DFT results

Q: What does r²SCAN give for CdZnTe2 (P-4m2) (+2.4% biaxial strain parallel to (110))?
A: The volume is 32.3 Å³ per atom.